First-principles data

Within DFT (r2SCAN), Ba$_2$Pt$_5$Ge$_4$ (Cmce) is found to have a resistivity times mean free path along worst axis of 39.3 ×10⁻¹⁶ Ω m².
Within DFT (r2SCAN), Nb$_2$Cr$_4$Zn$_3$C$_3$ (C2/c) is found to have a resistivity times mean free path along worst axis of 92.6 ×10⁻¹⁶ Ω m².
Sr2Pt2Al (Immm) was studied in DFT (r2SCAN), where its resistivity times mean free path along worst axis equals 50.1 ×10⁻¹⁶ Ω m².
La4Sb3Te (P2/c) was studied in r2SCAN+rVV10, where its resistivity times mean free path along worst axis equals 35.9 ×10⁻¹⁶ Ω m².
Within DFT (r2SCAN), Mn$_5$Si (C2/m) is found to have a resistivity times mean free path along worst axis of 21.3 ×10⁻¹⁶ Ω m² and a spin polarisation of current of -14 %.
Within DFT (r2SCAN), YRhInAl4 (P4/mmm) is found to have a resistivity times mean free path along worst axis of 33.8 ×10⁻¹⁶ Ω m².
Ba$_2$NiCuIn$_6$ (R$\bar{3}$m) was studied in DFT (r2SCAN), where its resistivity times mean free path along worst axis equals 32.1 ×10⁻¹⁶ Ω m².
Within DFT (r2SCAN), Ti2Ni9Zn (P4/mmm) is found to have a resistivity times mean free path along worst axis of 37.4 ×10⁻¹⁶ Ω m² and a spin polarisation of current of -2 %.